Simulation summary

| crystal | symmetry | system | method | remark | ²⁷Al isotropic hyperfine coupling constant [MHz] | axial part b of the aluminum-27 hyperfine interaction (A∥ = A_iso + 2b) [MHz] |
|---|---|---|---|---|---|---|
| wurtzite AlN | P63mc | C on Al's site, charge -2, spin 1/2, about Cs symmetry, nucleus: Al with 4 N at 1.83 to 1.91 Å, 4.39 Å from the atom with the most spin | r2SCAN on HSE06 geometries | this charge is never the stable one; the isotropic part lacks core polarization | 8.27 | 0.76 |